Calculated properties

* TiMoS2Te2 (P3m1), neutral V_Ti, 24-atom cell, from the pure elements: PET-MAD-S 1.6 (machine-learned potential) (remark: doubtful: it includes the strain energy of another functional's geometry) E_form 3.7 eV
* Ba2CuO2Cl (R-3m), neutral O_i, 24-atom cell, from the pure elements: r²SCAN (remark: doubtful: it includes the strain energy of another functional's geometry) E_form -0.9 eV